Simulation summary

formula, case, functional, remark, result
amorphous phase of InGaZnO4 (270 K/ps quench), "Zn atom (bonded to 4 O at 1.90 to 2.11 Å) (the lower in coupling of 2 such), pristine, quenched model 2", r²SCAN with semicore states, such values missed their lab check; a learned potential made the glass, ⁶⁷Zn NQCC (C_Q) -26.9 MHz
amorphous oxide of In and Zn in the atomic ratio 1:3, "Zn atom (bonded to 4 O; 2.67 Å from the defect) at interstitial H (charge -1; as H on metal; nearest metals In at 2.0 Å, In at 2.1 Å, Zn at 2.4 Å, Zn at 2.6 Å and Zn at 2.7 Å)", r2SCAN meta-GGA, such values missed their lab check; a learned potential made the glass; usually not the lowest form at this charge, ⁶⁷Zn NQCC (C_Q) 22.7 MHz; electric field gradient asymmetry parameter 0.80